Calculations on Cs2TeO4 (Pnma) with the study of doping limits (r2SCAN, against HSE06's band edges) yield a n-type doping limit below the conduction-band bottom of 0.47 eV.
With the study of doping limits (r2SCAN, against HSE06's band edges), we obtain for Cd2Ge2AsP3 (C2) a n-type doping limit below the conduction-band bottom of -0.10 eV and a p-type doping limit above the valence-band top of -0.09 eV.
Calculations on PtSm2BaO5 (P4/mbm) with the study of doping limits (r2SCAN, against HSE06's band edges) yield a n-type doping limit below the conduction-band bottom of 1.70 eV, a p-type doping limit above the valence-band top of 0.35 eV and a lower doping limit of 0.35 eV.
Calculations on CuAg2PSe4 (I-4) with the study of doping limits (r2SCAN, against HSE06's band edges) yield a n-type doping limit below the conduction-band bottom of 0.74 eV.
Calculations on B3As2P (Imm2) with the study of doping limits (r2SCAN, against HSE06's band edges) yield a n-type doping limit below the conduction-band bottom of -0.31 eV and a p-type doping limit above the valence-band top of -1.02 eV.
With the study of doping limits (r2SCAN+rVV10, against HSE06's band edges), we obtain for SnNa4Se4 (P-42_1c) a n-type doping limit below the conduction-band bottom of 0.01 eV.
Calculations on Zn5MgO6 (P31m) with the study of doping limits (r2SCAN, against HSE06's band edges) yield a n-type doping limit below the conduction-band bottom of -1.51 eV and a p-type doping limit above the valence-band top of 0.19 eV.
With the study of doping limits (r2SCAN+rVV10, against HSE06's band edges), we obtain for Sb2Te2S (R-3m) a n-type doping limit below the conduction-band bottom of 0.04 eV and a p-type doping limit above the valence-band top of -0.37 eV.
Calculations on CuIn2AsSe2 (I-4m2) with the study of doping limits (r2SCAN+rVV10, against HSE06's band edges) yield a n-type doping limit below the conduction-band bottom of -0.46 eV and a p-type doping limit above the valence-band top of 0.19 eV.
With the study of doping limits (r2SCAN, against HSE06's band edges), we obtain for B1 yttrium nitride a n-type doping limit below the conduction-band bottom of -2.44 eV, a p-type doping limit above the valence-band top of 0.07 eV and a lower doping limit of -2.44 eV.
Calculations on SnHgAg2Te4 (I-42m) with the study of doping limits (r2SCAN+rVV10, against HSE06's band edges) yield a n-type doping limit below the conduction-band bottom of -0.11 eV and a p-type doping limit above the valence-band top of 0.11 eV.
With the study of doping limits (r2SCAN+rVV10, against HSE06's band edges), we obtain for W8Sb3As3Se16 (P3) a n-type doping limit below the conduction-band bottom of 0.15 eV.
Calculations on GeSb4Se7 (P-3m1) with the study of doping limits (r2SCAN+rVV10, against HSE06's band edges) yield a n-type doping limit below the conduction-band bottom of 0.42 eV and a p-type doping limit above the valence-band top of 0.07 eV.
Calculations on TlSbO3 (R3m) with the study of doping limits (r2SCAN, against HSE06's band edges) yield a n-type doping limit below the conduction-band bottom of -0.05 eV.
With the study of doping limits (r2SCAN+rVV10, against HSE06's band edges), we obtain for Ca2Sb (I4/mmm) a n-type doping limit below the conduction-band bottom of -0.67 eV.
With the study of doping limits (r2SCAN+rVV10, against HSE06's band edges), we obtain for InAsSe3 (Cmc21) a n-type doping limit below the conduction-band bottom of 0.24 eV, a p-type doping limit above the valence-band top of -0.03 eV and a lower doping limit of -0.03 eV.
Calculations on KNa2SbSe3 (P213) with the study of doping limits (r2SCAN+rVV10, against HSE06's band edges) yield a n-type doping limit below the conduction-band bottom of 0.73 eV.
With the study of doping limits (r2SCAN+rVV10, against HSE06's band edges), we obtain for Sn2ZrN4 (Imma) a n-type doping limit below the conduction-band bottom of -1.14 eV.
With the study of doping limits (r2SCAN, against HSE06's band edges), we obtain for germanium dioxide (Pbcn) a n-type doping limit below the conduction-band bottom of -1.18 eV and a p-type doping limit above the valence-band top of 1.07 eV.
Calculations on TiLi3NaTeSe3 (P2_1) with the study of doping limits (r2SCAN+rVV10, against HSE06's band edges) yield a n-type doping limit below the conduction-band bottom of 0.97 eV, a p-type doping limit above the valence-band top of 1.00 eV and a lower doping limit of 0.97 eV.
Calculations on MoCu2O4 (Fddd) with the study of doping limits (r2SCAN, against HSE06's band edges) yield a n-type doping limit below the conduction-band bottom of 1.26 eV and a p-type doping limit above the valence-band top of -0.09 eV.
With the study of doping limits (r2SCAN+rVV10, against HSE06's band edges), we obtain for HgAg2SiTeSe3 (Cm) a n-type doping limit below the conduction-band bottom of 0.26 eV, a p-type doping limit above the valence-band top of 0.17 eV and a lower doping limit of 0.17 eV.
With the study of doping limits (r2SCAN+rVV10, against HSE06's band edges), we obtain for Zn2CdMgSe4 (R3m) a n-type doping limit below the conduction-band bottom of -0.26 eV.
With the study of doping limits (r2SCAN, against HSE06's band edges), we obtain for TaLiO2 (P6_3/mmc) a n-type doping limit below the conduction-band bottom of 1.32 eV.